Calculated properties

The reaction O-H* + Si2Cl6 → O-Si(SiCl3)Cl2* + HCl (first ligand exchange; SiCl3 = trichlorosilyl) on a-SiO2 with 4.1 OH/nm² (1.45 nm² surface cell) was studied in ωB97M-V//r²SCAN+rVV10 (remark: not checked against measurements; one patch of a glass that a learned potential made), where its pre-reaction adsorption energy, negative when bound equals -0.84 eV, its energy of reaction between isolated reactants and isolated products equals -0.65 eV, its energy of the separated products relative to the separated reactants, at the best site found equals -0.73 eV, its reaction energy excluding product desorption (separated reactants to adsorbed products) equals -0.98 eV and its product desorption energy equals 0.32 eV.
The reaction GeH2(g) → GeH2* (addition to dangling bonds; the Ge atom bridges the two sites) at neighbouring atoms of two dimers in one row (bare Si and bare Si) on clean Si(001)-2×1 (2.36 nm² cell) was studied in HSE06-D3(BJ)//r²SCAN+rVV10 (remark: not checked against measurements; one of the step's bonds has already formed), where its pre-reaction adsorption energy, negative when bound equals -3.04 eV.
The etch step (*Ge)(*Si)(*SiCl)GeCl + HCl(g) → (*Si)(*SiCl)GeCl2 + *GeH (HCl breaking the Ge-Ge back bond) on Si0.5Ge0.5(100)(2×1) with two Cl per dimer (one on each atom) (at the Ge that starts bonded to Cl at 2.16, Si at 2.40, Si at 2.47 and Ge at 2.44 Å, whose 2.44 Å bond breaks, 1.22 nm² cell) was studied in HSE06-D3(BJ)//r²SCAN+rVV10 (remark: not checked against measurements; one random arrangement of the alloy), where its initial-state adsorption energy E_ad (negative for binding) equals -0.17 eV and its E(product) − E(separated reactants) equals 0.64 eV.
The reaction AlCl3(g) → AlCl2* + Cl* (dissociative adsorption; AlCl2 goes to the N rest atom and Cl to the Ga adatom) at an adatom and the nearest rest atom (bare Ga and bare N) on clean GaN(000-1)-2×2 with Ga adatoms (1.05 nm² cell) was studied in r²SCAN+rVV10 (remark: not checked against measurements), where its pre-reaction adsorption energy, negative when bound equals -4.48 eV and its energy of the product relative to the separated reactants equals -4.89 eV.
The etch step (*Ge)2(*GeH)GeH + HCl(g) → (*Ge)(*GeH)GeHCl + *GeH (HCl breaking the Ge-Ge back bond) on H-Ge(100) surface (2×1, 1 H on each dimer atom) (1.28 nm² surface cell) was studied in r²SCAN+rVV10 (remark: not checked against measurements), where its initial-state adsorption energy E_ad (negative for binding) equals -0.21 eV and its E(product) − E(separated reactants) equals 0.14 eV.
Within RPBE//r²SCAN+rVV10, the reaction GeH4(g) → GeH3* + H* (dissociative adsorption; GeH3 goes to the Sn atom and H to the Ge atom) at neighbouring atoms of two dimers in one row (bare Ge and bare Sn) on clean (001) surface of germanium with 2×1 periodicity (2.56 nm² surface cell) (remark: not checked against measurements) is found to have a pre-reaction adsorption energy, negative when bound of 0.20 eV and an energy of the product relative to the separated reactants of -0.50 eV.
The reaction AsH2C(CH3)3(g) → AsHC(CH3)3* + H* (dissociative adsorption; AsHC(CH3)3 goes to the Al atom and H to the As atom) at two bonded surface atoms (bare Al and bare As) on clean (110) surface of AlAs (1.36 nm² surface cell) was studied in r²SCAN+rVV10 (remark: not checked against measurements), where its pre-reaction adsorption energy, negative when bound equals -1.17 eV and its energy of the product relative to the separated reactants equals -0.81 eV.
The reaction N-H* + ZrCl4 → N-ZrCl3* + HCl (first ligand exchange) on β-phase Si3N4(0001) with surface group densities of 6.0 nm⁻² (NH2) and 6.0 nm⁻² (NH) (1.50 nm² surface cell) was studied in RPBE//r²SCAN+rVV10 (remark: not checked against measurements; other bonds change too), where its pre-reaction adsorption energy, negative when bound equals -0.24 eV.
The reaction O-Hf(C5H5)(NMe2)2* + O3 → O-Hf(C5H5)(NMe2)(NMeCH2-OOOH)* (oxidant's insertion; following O-H* + HfCp(NMe2)3 → O-Hf(C5H5)(NMe2)2* + HNMe2; the grafted Hf is bonded to two O of the surface) on hydroxylated monoclinic HfO2(-111), with 2.3 terminal OH and 2.3 bridging OH per nm² (1.31 nm² cell) was studied in HSE06-D3(BJ)//r²SCAN+rVV10 (remark: not checked against measurements; an electron probably moves on adsorption; the surface has already gained unpaired spins), where its pre-reaction adsorption energy, negative when bound equals -1.10 eV.
Within HSE06-D3(BJ)//r²SCAN+rVV10, the reaction AlCH3(g) + H* → AlH(CH3)* (insertion in a surface bond) at a surface Si atom at a step's edge on H-passivated 4H-SiC(000-1) surface with bilayer steps (2.62 nm² surface cell) (remark: not checked against measurements) is found to have a pre-reaction adsorption energy, negative when bound of -0.66 eV and an energy of the product relative to the separated reactants of -1.38 eV.